Formula & Symmetry & Functional & Calculated band gap [eV] \\
\hline
NiPdSe2 & Pnnm & GGA-PBEsol & 0.00 \\